Computed values

[r2SCAN] Ga-Zn-O in the amorphous phase (Ga:Zn at. ratio 5:1), Ga atom (bonded to 5 O; 3.35 Å from the defect) at an O vacancy holding one H (charge -1; as H on metal; the missing O was bonded to 3 Ga; nearest metals Ga at 1.8 Å, Ga at 1.8 Å, Ga at 2.5 Å, Ga at 3.4 Å and Ga at 3.7 Å) (remark: such values missed their lab check; a learned potential made the glass; metals trap two of the electrons): quadrupole coupling C_Q of ⁷¹Ga = 20.4 MHz, field-gradient asymmetry η = 0.36